compound; space group; case; theory; average volume per atom [Å3/atom]
WPt2; Immm; at 12 GPa; HISS; 14